Calculated properties

Within LDA, AgCaMgY (space group F-43m) is found to have a N(E) within ~0.2 eV of EF of 0.771 states/eV per atom and a mean carrier speed at the Fermi energy of 3.996 10⁵ m/s.
Within PBEsol, HfTaAg (space group P4/nmm) is found to have a N(E) within ~0.2 eV of EF of 0.834 states/eV per atom, a G_VRH of 62.40 GPa, a VRH Young's modulus of 164.6 GPa, an elastic tensor component C11 of 207.1 GPa, an elastic tensor component C12 of 121.5 GPa and an elastic tensor component C13 of 126.3 GPa.